Simulation summary

Task: estimate the DFT (LDA) result for CsK2Cu3As2 (space group R-3m) (remark: doubtful: it includes the strain energy of another functional's geometry).
Answer: K3Cu3As2–Cs3Cu3As2 mixing energy (R-3m endmembers as reference) -20.39 meV atom⁻¹